Computed values

When Mn₂Co₂₁B₆ [Fm3̄m] (at 6 GPa) is calculated with r²SCAN, the cell length a is 10.32 Å, the ρ_calc is 8.529 g/cm3, the nearest-neighbor distance averaged over all atoms is 2.092 Å, the shortest Mn nearest-neighbour distance is 2.368 Å, the maximum distance from Mn to its first-shell neighbors is 2.368 Å and the relative change in volume ΔV/V0 is -2.592 %.
When Zr₃Pt₂NiSi₃ [Imm2] is calculated with HSE06, the calculated band gap is 1.29 eV.
We ran HSE06 on CsK₃Cl₈F₄ [I4/mmm] and found that its calculated band gap is 4.23 eV.
When VPd3 [Pm-3m] (spins parallel) is calculated with N12, the net magnetic moment μ is 0.32 Bohr magnetons per atom.
We ran PBEsol on Ga₃Al₅PAs₇ [R3m] (in the unit cell of In₃Al₅PAs₇) and found that its average electron effective mass is 0.05 m_e.
We ran r²SCAN+D3(BJ) on Br (bromine) [P2₁/c] and found that its calculated minimum direct energy gap is 1.532 eV.
When Bi₂Ir₂O₇ (bismuth iridate) [Fd3̄m] is calculated with PBEsol, the N(E) within ~0.4 eV of EF is 0.341 states/eV per atom.
When Co₄Pt₃Ni [Immm] is calculated with r²SCAN, the cell length a is 3.647 Å, the b lattice parameter is 3.791 Å, the c is 14.69 Å, the ρ_calc is 14.39 g/cm3 and the nearest-neighbor distance averaged over all atoms is 2.533 Å.
When Mn2Ir3Zn [P4/mmm] is calculated with MACE-MPA-0 (machine-learned potential) (remark: not the ground state; without LO-TO splitting), the highest Γ-point phonon frequency is 258 1/cm.
When YHfCoGe₂ [I4̄m2] is calculated with MACE-MPA-0 (machine-learned potential), the shear modulus (VRH average) is 48.95 GPa, the VRH-averaged elastic modulus E is 127.0 GPa, the elastic stiffness constant C11 is 149.2 GPa, the elastic stiffness constant C12 is 81.01 GPa, the elastic stiffness constant C13 is 72.04 GPa and the elastic stiffness constant C33 is 198.4 GPa.
When CoPd₂IrGe₈ [C2] (at 9 GPa) is calculated with LDA, the N(E) within ~0.4 eV of EF is 0.279 states/eV per atom.
When Ti₂CoRuSi₂ [R3m] is calculated with LAK (remark: doubtful: it includes the strain energy of another functional's geometry), the formation energy from the elements is -0.21 eV/atom.
We ran BEEF-vdW on Au₂NiSn [R3m] and found that its N(E) within ~0.2 eV of EF is 0.588 states/eV per atom and its average vF is 5.605 10⁵ m/s.
We ran HISS on Zr₂NiGeSi [C2/m] (+1.2% (001) biaxial strain) and found that its calculated band gap is 0.00 eV.
When SnCl2 [Pnma] (on the lattice of SnBr2) is calculated with HLE17, the calculated minimum direct energy gap is 3.783 eV. In experiments on unstrained SnCl2 (Pnma), the band gap is 3.9 eV.
When WCo₃Si₅ [I4̄m2] (+1.6% (001) biaxial strain) is calculated with r²SCAN+rVV10, the volume per atom is 13.3 Å^3/atom.